First-principles data

formula & theory & remark & result \\
\hline
Ta adatom on freestanding pristine 1H-MoS$_{2}$ monolayer, biaxially stretched by 4% & rev-vdW-DF2 on r2SCAN+rVV10 geometries & the same calculation in r2SCAN+rVV10 missed its lab check; the highest hop lies on one face, not in the crossing & saddle-point energy for passing through, measured from the free-atom limit -2.51 eV \\
one Cl atom on free-standing graphene with a single C vacancy whose 3 rim atoms are replaced by N & r2SCAN+rVV10 & r2SCAN+rVV10 missed the one such barrier measured; bonds of the sheet break open & E(TS) − E(sheet) − E(free atom) for passage through the sheet 4.32 eV; saddle-point energy for passage through the sheet, referenced to ½ Cl$_{2}$ 5.60 eV; E$_{TS}$ for crossing the sheet vs an adatom on the pristine sheet 5.20 eV \\